harmonic transition-state theory on r2SCAN+rVV10//rev-vdW-DF2 gives the dissociation of adsorbed HCOOH to adsorbed CHOH and O on Rh(111) with 1.9 preadsorbed acetylacetonate ligands per nm² (1.57 nm² cell, acac: acetylacetonate) (remark: the same calculation in rev-vdW-DF2 missed its lab check on clean surfaces' barriers; the barrier may be too high, as the path starts above the reactants' lowest state; the slab's lower magnetic state isn't used) a log10(kf/s⁻¹) at 200 °C of 0.7, a log10(kf/s⁻¹) at 300 °C of 2.7, a log10(kf/s⁻¹) at 400 °C of 4.2, a base-10 logarithm of the per-site reverse rate constant in s⁻¹ at 300 °C and unit coverages of 4.5 and a decadic logarithm of the reactive sticking coefficient at 300 °C in the absence of blocking by the layer of -5.5. harmonic transition-state theory on r2SCAN+rVV10//rev-vdW-DF2 gives AlClF2(ads) → AlClF(ads) + F(ads) on RuAl(110) with mixed Al/Ru termination (remark: the same calculation in rev-vdW-DF2 missed its lab check on barriers; the slab's lower magnetic state isn't used) a log10(kf/s⁻¹) at 200 °C of 7.2, a log10(kf/s⁻¹) at 300 °C of 8.5, a log10(kf/s⁻¹) at 400 °C of 9.4, a base-10 logarithm of the per-site reverse rate constant in s⁻¹ at 300 °C and unit coverages of 13.1 and a log10 of the reactive sticking coefficient at 300 °C of 0.0. harmonic transition-state theory on RPBE//rev-vdW-DF2 predicts that the reaction HCOOH* → COOH* + H* on Ru(0001) precovered with 1.3 cod per nm² (1.59 nm² cell, cod: 1,5-cyclooctadiene) has a log10(kf/s⁻¹) at 200 °C of 8.1, a log10(kf/s⁻¹) at 300 °C of 8.9, a log10(kf/s⁻¹) at 400 °C of 9.4 and a base-10 logarithm of the per-site reverse rate constant in s⁻¹ at 300 °C and unit coverages of 1.9. harmonic transition-state theory on r2SCAN+rVV10//rev-vdW-DF2 gives the reaction Ir(Me-amd)(CO)2* → Ir(CH3NC(CH3)NCH2)(CO)2* + H* on Ir(111) precovered with 5.0 C2H5 per nm² (1.61 nm² cell, Me-amd: N,N'-dimethylacetamidinate) (remark: the same calculation in rev-vdW-DF2 missed its lab check on clean surfaces' barriers; may be too fast, as any rise to the separated fragments isn't counted) a log10(kf/s⁻¹) at 200 °C of 3.9, a log10(kf/s⁻¹) at 300 °C of 5.6, a log10(kf/s⁻¹) at 400 °C of 6.9 and a decadic logarithm of the reactive sticking coefficient at 300 °C in the absence of blocking by the layer of 0.0. harmonic transition-state theory on optB88-vdW//rev-vdW-DF2 predicts that the reaction Co(CH2CHCH2)* + H* → Co* + CH3CHCH2* on Co/Si-terminated CoSi2(110) (remark: the same calculation in rev-vdW-DF2 missed its lab check on barriers; the saddle is only one stage's, and another may be higher; DFT didn't follow the whole path) has a log10 of the forward reaction rate per site in s⁻¹ at unit coverages and 200 °C of 6.1, a log10 of the forward reaction rate per site in s⁻¹ at unit coverages and 300 °C of 7.4, a log10 of the forward reaction rate per site in s⁻¹ at unit coverages and 400 °C of 8.2 and a base-10 logarithm of the per-site reverse rate constant in s⁻¹ at 300 °C and unit coverages of -0.2. harmonic transition-state theory on optB88-vdW//rev-vdW-DF2 predicts that the reaction MoH2Cp2* → MoH2(Cp)* + (Cp)* on Mo(110) precovered with 11.4 NH per nm² (1.75 nm² cell) (remark: the same calculation in rev-vdW-DF2 missed its lab check on clean surfaces' barriers; it may split as it lands; may be too fast, as any rise to the separated fragments isn't counted) has a log10(kf/s⁻¹) at 200 °C of -7.2, a log10(kf/s⁻¹) at 300 °C of -3.8 and a log10(kf/s⁻¹) at 400 °C of -1.3. harmonic transition-state theory on rev-vdW-DF2 predicts that the surface reaction HI(ads) → H(ads) + I(ads) on Al-terminated Ni2Al3(10-11) (remark: this method missed its lab check on barriers; the saddle is mainly another motion than the bond's breaking) has a log10(kf/s⁻¹) at 200 °C of 12.3, a log10(kf/s⁻¹) at 300 °C of 12.3, a log10(kf/s⁻¹) at 400 °C of 12.4, a base-10 logarithm of the per-site reverse rate constant in s⁻¹ at 300 °C and unit coverages of -6.4 and a log10 of the reactive sticking coefficient at 300 °C of 0.0.